O/diamond(100), coverage 7.9 O nm⁻², adsorbed on the clean 2×1 reconstruction with symmetric dimers (1.01 nm² cell) was studied in r2SCAN+rVV10 (remark: a rebuilt layer, which a real surface needn't reach; from a provisional projection; r2SCAN+rVV10's magnetism here may be an artefact), where its mean ICOHP in the starting surface of the carbon–carbon back bonds that remain intact, surface C subsequently bonded to 2 added O equals -11.50 eV and its ICOHP_avg,after of retained C–C back bonds for surface C coordinated by 2 added O equals -11.18 eV.